First-principles data

Formula & System & Theory & Remark & Result \\
\hline
pristine (100) surface of TiN & reaction [C6H6N]* + Zr(NMe2)4 → NMe2* + [C6H6N]Zr(NMe2)3* (Zr(NMe2)4 = tetrakis(dimethylamido)zirconium) at a full inhibitor layer of aniline (bound by aniline → C6H6N* + ½ H2; 4.5 per nm²), less one molecule per cell,, surface cell area 1.78 nm² & r2SCAN+rVV10 & not checked against measurements; a product has no bond to the surface, and might desorb; other bonds change too & final-state energy with products adsorbed, relative to reactants at infinite separation -0.05 eV \\
OH-terminated amorphous Al$_{2}$O$_{3}$ (7.2 OH nm⁻²) & reaction O-H* + SiPh(OMe)3 → O-SiPh(OMe)2* + MeOH (SiPh(OMe)3 = trimethoxy(phenyl)silane), surface cell area 2.22 nm² & r2SCAN+rVV10 & not checked against measurements; one patch of a glass that a learned potential made; the slab has a lower form & final-state energy with products adsorbed, relative to reactants at infinite separation -1.60 eV; reaction energy from the separated reactants to the separated products -0.79 eV; product desorption energy 0.82 eV \\
the reaction CH3CHCH* → CH3CCH* + H* on Mo/N-terminated β-Mo2N(001) & - & RPBE//rev-vdW-DF2 & not checked against measurements & surface reaction energy ΔE, each adsorbate in its own cell -0.06 eV \\
OH-terminated amorphous SiO$_{2}$ (4.1 OH nm⁻²) & reaction [C2H3O2]* + HfCp2Me2 → Me* + [C2H3O2]Hf(C5H5)2Me (HfCp2Me2 = bis(cyclopentadienyl)dimethylhafnium) at a full inhibitor layer of acetic acid (bound by AcOH + OH* → C2H3O2* + H2O; 3.4 per nm²), surface cell area 1.45 nm² & rev-vdW-DF2//r2SCAN+rVV10 & not checked against measurements; one patch of a glass that a learned potential made; the separated products may be too high; the slab has a lower form & reaction energy from the separated reactants to the separated products -0.94 eV \\
β-phase Si$_{3}$N$_{4}$(0001) covered by 6.0 OH and 6.0 NH per nm² & reaction O-H* + Mo(NtBu)2(NMe2)2 → O-Mo(NtBu)(NHtBu)(NMe2)2* (Mo(NtBu)2(NMe2)2 = bis(tert-butylimido)bis(dimethylamido)molybdenum), surface cell area 1.50 nm² & optB88-vdW//r2SCAN+rVV10 & not checked against measurements; the slab has a lower form & final-state energy with products adsorbed, relative to reactants at infinite separation -1.41 eV \\
Al(C$_{2}$H$_{5}$)$_{2}$* dissociation into Al(C$_{2}$H$_{5}$)* and C$_{2}$H$_{5}$* on the Al/Sc-terminated Al$_{3}$Sc(111) surface & - & optB88-vdW//rev-vdW-DF2 & this method puts whole depositions too far uphill & surface reaction energy ΔE, each adsorbate in its own cell 0.07 eV \\
CCHCHCHCHC* → CCHCHCCHC* + H* on Ru(0001) & - & rev-vdW-DF2 & not checked against measurements & surface reaction energy ΔE, each adsorbate in its own cell -0.29 eV \\
reaction of adsorbed Ta(NH)Br$_{3}$ with adsorbed H to form adsorbed Ta(NH)Br$_{2}$ and HBr on the N-terminated (10$\bar{1}$1) surface of ε-TaN & - & RPBE//rev-vdW-DF2 & this method puts whole depositions too far uphill & surface reaction energy ΔE, each adsorbate in its own cell 1.32 eV \\
dissociation of adsorbed CH$_{3}$C(O)CHC(CH$_{2}$)O into CH$_{3}$C(O)CHC(CH)O* and H* on Si-terminated CoSi$_{2}$(111) & - & rev-vdW-DF2 & not checked against measurements & surface reaction energy ΔE, each adsorbate in its own cell -0.04 eV \\
surface reaction RhH(CO)$_{4}$_ads → RhH(CO)$_{3}$_ads + CO_ads over Rh(111) & - & optB88-vdW//rev-vdW-DF2 & this method puts whole depositions too far uphill; a bond is so stretched that an adsorbate may be little more than its pieces & surface reaction energy ΔE, each adsorbate in its own cell -1.06 eV \\
cyclo[CH(SiCl$_{2}$)CHCHCHCH]_ads → Cp_ads + SiCl$_{2}$_ads on PtSi(011) (Si termination, b < a < c) & - & r2SCAN+rVV10//rev-vdW-DF2 & not checked against measurements & surface reaction energy ΔE, each adsorbate in its own cell 0.72 eV \\
dissociation of adsorbed MoI$_{2}$ into MoI* and I* on Si-terminated t-MoSi$_{2}$(112) (tetragonal) & - & RPBE//rev-vdW-DF2 & this method puts whole depositions too far uphill & surface reaction energy ΔE, each adsorbate in its own cell -0.04 eV \\
dissociation of adsorbed CH$_{3}$CH into CH$_{3}$C* and H* on Si-terminated Mo$_{5}$Si$_{3}$(110) & - & r2SCAN+rVV10//rev-vdW-DF2 & not checked against measurements & surface reaction energy ΔE, each adsorbate in its own cell -0.34 eV \\
N$_{2}$H$_{4}$* → 2 NH$_{2}$* on Br-precovered Mo(110) (3.6 Br/nm²) & supercell area of 1.12 nm² & rev-vdW-DF2 & not checked against measurements & surface reaction energy ΔE, each adsorbate in its own cell -2.57 eV \\
clean (111) facet of Cu & reaction HfCl4 → HfCl3* + Cl* at a full inhibitor layer of 2,2,6,6-tetramethyl-3,5-heptanedione (enol) (bound by Hthd → C11H19O2* + ½ H2; 1.3 per nm²), surface cell area 1.48 nm² & r2SCAN+rVV10 & not checked against measurements; the inhibitors move aside, over an unknown barrier & final-state energy with products adsorbed, relative to reactants at infinite separation -2.97 eV \\
reaction Al(Cp)* → Al* + (Cp)* on Al-terminated γ-TiAl(110) & - & r2SCAN+rVV10//rev-vdW-DF2 & this method puts whole depositions too far uphill; the slab's lower magnetic state isn't used & surface reaction energy ΔE, each adsorbate in its own cell 1.09 eV \\
monoclinic ZrO$_{2}$($\bar{1}$11), hydroxylated (4.5 bridging OH per nm²) & reaction MoOCl4 → MoOCl3* + Cl*, surface cell area 1.33 nm² & optB88-vdW//r2SCAN+rVV10 & not checked against measurements; other bonds change too & final-state energy with products adsorbed, relative to reactants at infinite separation -2.31 eV \\
chlorine-covered silicon (001)-2×1 surface with its in-plane lattice parameter changed by +1.5% & reaction Sn (second layer) + Si (top layer) → Sn (top layer) + Si (second layer) (direct exchange between the top two layers; the two bonded atoms swap places directly, with no adatom or vacancy to help), 2.44 nm² supercell & RPBE//r2SCAN+rVV10 & not checked against measurements & Δ$_{r}$E -0.02 eV \\
CH$_{2}$CO dissociation into CH$_{2}$ and CO on the Ni-terminated (100) surface of δ-Ni$_{2}$Si (lattice axes b < a < c) & - & optB88-vdW//rev-vdW-DF2 & not checked against measurements & surface reaction energy ΔE, each adsorbate in its own cell -0.58 eV \\
Cl dissociation step SiCl$_{2}$OC(CH$_{3}$)(CHC(CH$_{3}$)(O))(ad) → SiClOC(CH$_{3}$)(CHC(CH$_{3}$)(O))(ad) + Cl(ad) on the Si-terminated RhSi(011) slab (MnP-type bulk cell with b < a < c) & - & r2SCAN+rVV10//rev-vdW-DF2 & not checked against measurements & surface reaction energy ΔE, each adsorbate in its own cell -0.67 eV \\
H-terminated Si$_{0.5}$Ge$_{0.5}$(100)-(2×1) surface with one H per dimer atom & etch step H(g) → H (on its neighbour Ge), with the surface's Ge-Ge parted (the first reaction of H• near the Ge-Ge back bond of (*Ge)2GeH2; once the site has reacted with 1 H2), 1.22 nm² supercell & rev-vdW-DF2//r2SCAN+rVV10 & not checked against measurements; one random arrangement of the alloy & energy of the product relative to the separated reactants -1.02 eV \\
reaction of adsorbed Hf(NH)I to give adsorbed Hf(HI)N on a slab of HfN(100) terminated by Hf/N & - & optB88-vdW//rev-vdW-DF2 & this method puts whole depositions too far uphill; the program warned about an electronic state & surface reaction energy ΔE, each adsorbate in its own cell 3.08 eV \\
the reaction SiHI* → SiH* + I* on Si-terminated ZrSi2(021) (axes c < a < b) & - & rev-vdW-DF2 & not checked against measurements & surface reaction energy ΔE, each adsorbate in its own cell -0.95 eV \\
reaction Al(CH$_{3}$)$_{2}$Cl$_{2}$* + Rh(PF$_{3}$)$_{2}$* → Rh(CH$_{3}$)(PF$_{3}$)$_{2}$* + Al(CH$_{3}$)Cl$_{2}$* on the Al/Rh-terminated RhAl(110) surface & - & RPBE//rev-vdW-DF2 & this method puts whole depositions too far uphill & surface reaction energy ΔE, each adsorbate in its own cell 0.33 eV \\
AlH$_{3}$Br* → AlH$_{3}$* + Br* on W(110) & - & optB88-vdW//rev-vdW-DF2 & this method puts whole depositions too far uphill & surface reaction energy ΔE, each adsorbate in its own cell -0.20 eV \\
hydrogenated amorphous silicon carbon nitride (SiCN:H) with 39 at.% H (model composition Si$_{36}$N$_{22}$C$_{28}$H$_{54}$) & reaction Si-H + HF → Si-F + H2 of one molecule with one Si-H bond, local environment of one 1.49 Å bond selected for an energetically low transition state: target Si linked to 1 H, 2 N and 1 C, outgoing H to 1 Si & r2SCAN on r2SCAN+rVV10 geometries & the same calculation in r2SCAN+rVV10 missed its lab check on reaction energies; the glass is a bond-switching model & energy of reaction (referenced to the free gas and pristine glass, with the byproduct desorbed to the gas phase, negative when favorable) -1.59 eV \\
splitting of SiFCH$_{3}$* into CH$_{3}$* and SiF* on the TaSi$_{2}$(10$\bar{1}$2) surface with silicon as the outermost layer & - & rev-vdW-DF2 & not checked against measurements & surface reaction energy ΔE, each adsorbate in its own cell -0.31 eV \\
the reaction SiClOCH(CH2N(CH3)2)(CH3)* → SiOCH(CH2N(CH3)2)(CH3)* + Cl* on Ni/Si-terminated NiSi(010) (axes b < a < c) & - & RPBE//rev-vdW-DF2 & not checked against measurements & surface reaction energy ΔE, each adsorbate in its own cell -0.34 eV \\
elementary reaction Ir(acac)3(ads) → Ir(acac)2(ads) + acac(ads) on the Ir(111) surface & acac: acetylacetonate & rev-vdW-DF2 & this method puts whole depositions too far uphill & surface reaction energy ΔE, each adsorbate in its own cell -1.01 eV \\
AlN(0001) with 3/4 ML NH$_{2}$ and 1/4 ML NH$_{3}$ on the top-layer Al atoms & reaction MoO2Br2 → MoO2Br2* (in which the surface's N-H bond parts), surface cell area 1.00 nm² & HSE06-D3(BJ)//r2SCAN+rVV10 & not checked against measurements; the polar slab has an unscreened field & reaction energy from the separated reactants to the adsorbed products, with the surface annealed -1.03 eV \\
copper–ligand bond scission Cu(CH$_{3}$CH(CH$_{2}$)NC(CH$_{3}$)NCH(CH$_{3}$)CH$_{3}$)* → Cu* + CH$_{3}$CH(CH$_{2}$)NC(CH$_{3}$)NCH(CH$_{3}$)CH$_{3}$* on Al-terminated θ-CuAl$_{2}$(001) & - & optB88-vdW//rev-vdW-DF2 & this method puts whole depositions too far uphill; the surface itself rearranges & surface reaction energy ΔE, each adsorbate in its own cell -0.15 eV \\
the reaction SiH2* → SiH* + H* on Si-terminated C49-TiSi2(021) (axes a < c < b) & - & r2SCAN+rVV10//rev-vdW-DF2 & not checked against measurements & surface reaction energy ΔE, each adsorbate in its own cell -0.51 eV \\